rock-salt yttrium monoselenide in No. 225, (001) surface, d_slab = 8.5 Å; WC (remark: doubtful: it includes the strain energy of another functional's geometry); surface energy σ 0.54 J/m^2
rock-salt SnSe in Fm-3m, (110) surface, 12.6 Å film; GGA-PBEsol; surface energy σ 0.36 J/m^2
CaY2As2 in No. 127, (101) surface, d_slab = 10.5 Å; HISS (remark: doubtful: it includes the strain energy of another functional's geometry); surface energy σ 1.29 J/m^2
BaAgP in No. 194, (11-20) surface, d_slab = 4.4 Å; GGA-PBEsol; surface energy σ 0.78 J/m^2